r²SCAN+rVV10 gives K₃NiO₂ [P4₂/mnm, no. 136] a magnetic moment of 0.17 μB per atom.

r2SCAN predicts that B2 SmRh has a magnetic moment of 2.66 μB per atom.

r2SCAN gives the (1 0 0) face of LaCoNiP₂ [I4̄m2, no. 119] (3.8 Å film) a magnetic moment of 0.00 μB per atom.

LDA gives a two-dimensional crystal of NbFeSe₂ [P2₁/c, no. 14] (2 layers) a magnetic moment of 0.47 μB per atom.